compound, case, functional, "wavenumber of the lowest phonon branch at q = X (ML potential, < 0 if imaginary) [cm^-1]"
Cs2AgBiBr6 double perovskite, at: X, "a learned potential, harmonic, on a structure that the potential relaxed and DFT didn't", -17